Calculated properties

hydroxylated α-cristobalite SiO2(101) with 4.9 single silanols per nm², reaction O-Hf(NEt2)3* → O-Hf(NHEt)(NEt2)2* + CH2=CH2 (alkene elimination; following O-H* + Hf(NEt2)4 → O-Hf(NEt2)3* + HNEt2; the grafted Hf is bonded to one O and one OH of the surface), 1.63 nm² cell; transition-state theory on HSE06-D3(BJ)//r2SCAN+rVV10 (remark: not checked against measurements); log10[k(100 °C)/s⁻¹], starting from an intermediate -20.8; log10[k(200 °C)/s⁻¹], starting from an intermediate -13.6; log10[k(300 °C)/s⁻¹], starting from an intermediate -8.9; log10[k(400 °C)/s⁻¹], starting from an intermediate -5.6
bixbyite In2O3, N_{O}, charge 0, spin 1/2, about C1 symmetry, nucleus: O with 4 In at 2.11 to 2.27 Å, 2.88 Å from the atom with the most spin; r2SCAN on HSE06 geometries; N↑ − N↓ in the atom's Voronoi cell 0.045 electrons
reaction AsO2(g) + e⁻ → AsO⁺(g) + O⁻(g) + e⁻; r2SCAN-D4//ωB97X-D3(BJ) (remark: not checked against measurements); reaction threshold energy from thermochemistry at 0 K 10.94 eV
low-density a-InGaZnO4 model with ρ = 5.53 g·cm⁻³, O vacancy holding one H (charge 0; as H on metal; the missing O was bonded to 3 In and 1 Ga; nearest metals Ga at 1.9 Å, In at 2.6 Å, In at 2.6 Å, In at 3.2 Å and Ga at 3.2 Å); HSE06 on r2SCAN geometries (remark: not checked against measurements; a learned potential made the glass; this form is never the stable one in HSE06); In, Ga and H hyperfine-induced ESR width (SD of the full spectrum about its centre) 497.2 mT; standard deviation of the full EPR spectrum due to In, Ga and H hyperfine splittings excluding the largest-contributing nucleus 4.4 mT; spin-density participation ratio normalised to a cell of about 170 atoms 0.034
wurtzite GaN (space group P63mc), Na on Ga's site; r2SCAN with HSE06 band edges + a polaron self-interaction correction (remark: may be too deep; the host's gap may be too narrow); (-1/-2) defect level above the top of the valence band 1.47 eV; (-1/-2) defect level below the bottom of the conduction band 1.75 eV
the reaction Si3H8* → SiH3SiH2* + SiH3* on Ni/Si-terminated NiSi(010) (axes b < a < c); optB88-vdW//rev-vdW-DF2 (remark: the same calculation in rev-vdW-DF2 missed its lab check); E_TS relative to the gas-phase reactant -0.60 eV
gas-phase reaction MoOCl3 + SiH4 → Mo(O)HCl2 + SiH3Cl; transition-state theory on ωB97M(2)//PBE0-D3(BJ) (remark: not checked against measurements); log10(k′/s⁻¹), with k′ the pseudo-first-order rate constant at 100 Pa co-reactant and 200 °C -3.9; log10(k′/s⁻¹), with k′ the pseudo-first-order rate constant at 100 Pa co-reactant and 300 °C -2.8; log10(k′/s⁻¹), with k′ the pseudo-first-order rate constant at 100 Pa co-reactant and 400 °C -2.0
4H-SiC (space group P63mc), Te on C's site, 4H polytype, quasi-cubic (k) C site, charge +2, no free-carrier scattering, averaged over directions; HSE06 (partly with r2SCAN force constants) + T-matrix and Boltzmann transport (remark: the same calculation in r2SCAN missed its lab check on dopants that give free carriers; the defect's scattering is probably a little low; from a small supercell, whose images affect the defect strongly); defect concentration for a 10% reduction in lattice thermal conductivity at 300 K 1e+18 cm⁻³; defect concentration for a 50% reduction in lattice thermal conductivity at 300 K 3e+19 cm⁻³
Al(C2H5)F2 adsorbed on the (100) facet of RuAl with Al as the terminating layer; RPBE//rev-vdW-DF2 (remark: the same calculation in rev-vdW-DF2 missed its lab check on binding energies); harmonic-oscillator adsorption free energy at 10 Pa, 200 °C -0.29 eV; harmonic-oscillator adsorption free energy at 10 Pa, 300 °C 0.00 eV; harmonic-oscillator adsorption free energy at 10 Pa, 400 °C 0.28 eV
the gas-phase dissociative electron attachment e⁻ + SnCl2(NEtMe) → SnCl(NEtMe)⁻ + Cl; r2SCAN-D4//ωB97X-D3(BJ) (remark: not checked against measurements); reaction threshold energy from thermochemistry at 0 K 1.54 eV
amorphous In-Zn oxide (In:Zn = 1:2), O atom (neighbours Zn at 1.89 Å (which has 4 O), Zn at 1.89 Å (4 O), In at 2.03 Å (5 O); 2.69 Å from the defect) at an O vacancy holding one H (charge +1; as H on metal; the missing O was bonded to 1 In and 3 Zn; nearest metals Zn at 1.6 Å, Zn at 2.3 Å, In at 2.3 Å, Zn at 2.9 Å and Zn at 3.6 Å); r2SCAN ΔSCF (remark: not checked against measurements; a learned potential made the glass; includes a lasting rearrangement of the glass; without the cell's charged background, about 0.2 eV higher per unit of positive charge); O 1s XPS binding energy shift vs. the mean over O atoms in the defect-free film -0.16 eV
the product complex of the gas-phase ligand exchange Ir(acac)(cod) + BH3 → IrH(cod) + BH2OC(CH3)(CHC(CH3)(O)), singlet; acac: acetylacetonate, cod: 1,5-cyclooctadiene; ωB97X-D3(BJ); relative entropy at 298 K and 1 bar (vs. separated reactants) -188.9 J/(mol K); additional inter-reactant Ir–B bond distance 2.65 Å; MBO of the extra Ir–B bond between the two reactants 0.17; additional inter-reactant Ir–H bond distance 1.70 Å; MBO of the extra Ir–H bond between the two reactants 0.48; Hirshfeld charge of the first reactant fragment 0.03 e
single Pt-for-Si substitution 0.6 Å beneath the terminating Ni layer of δ-Ni2Si(100), axes b < a < c; RPBE on rescaled rev-vdW-DF2 geometries (remark: the same calculation in rev-vdW-DF2 missed its lab check on pure metals); E_seg (vs. equivalent site 3.5 Å deep, negative when this site is preferred) -0.19 eV
reaction HCOOH* + Cl* → HCOO* + HCl* on the Ru(0001) surface; harmonic transition-state theory on RPBE//rev-vdW-DF2; log10 of the site-normalized forward rate constant in s⁻¹ at unit coverages, 200 °C 1.6; log10 of the site-normalized forward rate constant in s⁻¹ at unit coverages, 300 °C 3.5; log10 of the site-normalized forward rate constant in s⁻¹ at unit coverages, 400 °C 4.8; log10 k_b (s⁻¹ per site, unit coverages) at 300 °C 10.0
hydroxyl-covered α-Al2O3(0001) surface bearing 15.3 bridging OH groups nm⁻², reaction O-H* + Mo(NtBu)2(NMe2)2 → O-Mo(NtBu)2(NMe2)* + HNMe2 (first ligand exchange), 1.37 nm² cell; ωB97M-V//r2SCAN+rVV10 (remark: not checked against measurements; includes a rearrangement after desorption; other bonds change too); product desorption energy -0.87 eV
gas-phase reaction MoF6 + Si(NH2)(OSiH3)3 → Mo(NH2)F5 + SiF(OSiH3)3, second reactant: a molecular model of an amino group on oxide; surface modeled: silicon oxynitride; ωB97M-V//ωB97X-D3(BJ); Eckart transmission coefficient for the highest-energy transition state at 100 °C 1; Eckart transmission coefficient for the highest-energy transition state at 200 °C 1; Eckart transmission coefficient for the highest-energy transition state at 300 °C 1; Eckart transmission coefficient for the highest-energy transition state at 400 °C 1
formation of iPr-amd* and SiH* from SiHN(C(CH3)(NCH(CH3)2))(CH(CH3)2)* on the NiSi2(111) surface terminated by Si atoms, iPr-amd: N,N'-diisopropylacetamidinate; optB88-vdW//rev-vdW-DF2 (remark: not checked against measurements); reaction energy for separately adsorbed reactants and products -0.10 eV
dissociation of adsorbed CH2C(CH)N into adsorbed CH2CN and CH on the Si-terminated TaSi2(10-12) surface; harmonic transition-state theory on optB88-vdW//rev-vdW-DF2 (remark: the same calculation in rev-vdW-DF2 missed its lab check on barriers); log10(k_f/s⁻¹) at 200 °C 5.7; log10(k_f/s⁻¹) at 300 °C 7.1; log10(k_f/s⁻¹) at 400 °C 8.0; log10 k_b (s⁻¹ per site, unit coverages) at 300 °C 8.0
Pca2₁ ZrO2 with La on 6.25% and Ta on 6.25% of the cation sites, stress-free, one quasi-random Zr28La2Ta2O64 cell; DFT-r2SCAN; mean static dielectric constant at fixed strain 28.0; ε_a at fixed strain (static, long axis) 23.2; ε_22(0), electronic plus ionic, at fixed strain 30.6; ε_33^S (static, polar axis c) 30.1
BPSG with an atomic ratio B:P:Si = 3:2:14 (modeled as Si28B6P4O75), one N2 molecule, at one cell's lowest site, centred 3.13 Å from the nearest atom of the undisturbed glass, closest contact N to O 2.96 Å; PBE0-D3(BJ) on r2SCAN+rVV10 geometries (remark: not checked against measurements; the glass is a bond-switching model); dissolution energy (referenced to the free gas, negative if favorable) -0.27 eV
amorphous In-Ga-Zn-O (In:Ga:Zn = 3:1:2), In atom (bonded to 4 O at 2.04 to 2.19 Å), defect-free, quenched sample 5; HSE06 on r2SCAN geometries (remark: such values missed their lab check, which had only other elements; a learned potential made the glass); ¹¹⁵In quadrupole coupling C_Q (eQV_zz/h) 307 MHz
gas-phase reaction Si(OMe)3(OiPr) → SiH(OMe)3 + Me2CO; transition-state theory on ωB97M(2)//PBE0-D3(BJ) (remark: not checked against measurements); decadic logarithm of k∞ in s⁻¹ at a temperature of 200 °C -20.0; decadic logarithm of k∞ in s⁻¹ at a temperature of 300 °C -14.2; decadic logarithm of k∞ in s⁻¹ at a temperature of 400 °C -10.1
the gas-phase dissociative electron attachment e⁻ + SnH3(NHMe) → SnH3 + NHMe⁻; r2SCAN-D4//ωB97X-D3(BJ) (remark: not checked against measurements); reaction threshold energy from thermochemistry at 0 K 2.29 eV
bare Mo(110), reaction MoCl5 → MoCl4* + Cl* at a full inhibitor layer of ethanethiol (bound by EtSH → C2H5S* + ½ H2; 5.9 per nm²), 1.54 nm² cell; r2SCAN+rVV10 (remark: the inhibitors move aside, over an unknown barrier); TS Mo···Cl distance, shorter reacting contact 2.48 Å; longer reacting Mo-Cl distance at the transition state 2.70 Å; reacting Mo-Mo distance at the TS 2.86 Å